First-principles data

(10-14)-oriented As2 Cu4 Sr1 surface (#166) by r²SCAN → surface energy 0.7 J m-2
(1 1 0)-oriented Ge4 Mn3 Mo1 Sm2 surface (#6) by r²SCAN → surface energy 1.0 J m-2
(10-11)-oriented B1 C2 Os2 Sc1 surface (#194) by r²SCAN → surface energy 2.2 J m-2
(2 2 -1)-oriented Hg1 Mn2 Sn1 surface (#12) by r²SCAN+rVV10 → surface energy 0.9 J m-2
VO (P63/mmc), (20-21) surface by r²SCAN → surface energy 1.9 J m-2
(1 1 -1)-oriented Ni3 Sn4 surface (#12), no spin by r²SCAN → surface energy 1.1 J m-2
(2 1 1)-oriented ordered HgSn0.5Si0.5As2 surface (#82) by r²SCAN+rVV10 → surface energy 0.6 J m-2
(2 0 1)-oriented pyrite-type GeO2 surface by r²SCAN → surface energy 1.1 J m-2
(1 0 2)-oriented Lu1 Mn1 Si1 surface (#62) by r²SCAN → surface energy 1.7 J m-2
LiBe4H4(BH4)5 (P-4), (101) surface by r²SCAN → surface energy 0.1 J m-2
Nb2Mo2Mn8InAlSn2 (P4/mmm), (101) surface by r²SCAN → surface energy 1.5 J m-2
(1 0 8)-oriented Ga3 Mn2 surface (#123) by r²SCAN (remark: perhaps lowered by a distortion) → surface energy 1.3 J m-2
(0 0 1)-oriented Cr2 Ir3 Mn2 Pt1 surface (#115) by r²SCAN → surface energy 2.4 J m-2
BaSrYCu4O8 (Amm2), (106) surface by r²SCAN → surface energy 0.9 J m-2
Li3MoN3 (Cc), (22-1) surface by r²SCAN → surface energy 1.0 J m-2
(0 1 0)-oriented ordered Sn0.5Ge0.5 surface (#11) by r²SCAN → surface energy 0.8 J m-2
(10-11)-oriented B3 Ru2 surface (#194) by r²SCAN → surface energy 2.9 J m-2
(1 0 3)-oriented Cr2 Mn3 surface (#139) by r²SCAN+rVV10 → surface energy 2.2 J m-2
(01-12)-oriented Mn11 Nb4 V3 surface (#164) by PBEsol → surface energy 3.3 J m-2
(2-1-13)-oriented La1 Mo1 N3 surface (#148) by r²SCAN (remark: perhaps lowered by a distortion) → surface energy 0.6 J m-2
(3 1 1)-oriented Al20 La1 Mo2 surface (#227) by r²SCAN → surface energy 1.1 J m-2
(0001)-oriented I4 Rb3 Tl1 surface (#166) by r²SCAN+rVV10 → surface energy 0.2 J m-2
(1 0 0)-oriented Ag1 Cu1 Se4 Si1 Sr1 surface (#82) by r²SCAN+rVV10 → surface energy 0.4 J m-2
(1 1 1)-oriented Rh1 V1 surface (#221) by r²SCAN (remark: perhaps lowered by a distortion) → surface energy 2.3 J m-2
(1 0 2)-oriented ordered Mg0.5Hg0.25Zn0.25Te surface (#82) by r²SCAN+rVV10 → surface energy 0.4 J m-2
(1 1 0)-oriented Heusler Co2FeGe surface by r²SCAN → surface energy 2.0 J m-2
(0 0 1)-oriented alpha-Ta3P surface by r²SCAN → surface energy 2.7 J m-2
(0 1 0)-oriented As2 Ba1 Ga1 Li1 O5 Sc2 Sr2 surface (#67) by r²SCAN (remark: may be polar) → surface energy 1.1 J m-2
(2 0 -1)-oriented Bi5 In10 Nb3 Ni15 Zr12 surface (#5), no spin by r²SCAN → surface energy 1.8 J m-2
(10-13)-oriented Li2 Mo3 N6 Ni1 surface (#182) by r²SCAN → surface energy 1.7 J m-2
(10-11)-oriented Mn3 Nb3 Si2 Zn1 surface (#174) by r²SCAN → surface energy 2.4 J m-2
(1 0 9)-oriented H10 Y7 Zn2 surface (#139) by r²SCAN → surface energy 1.0 J m-2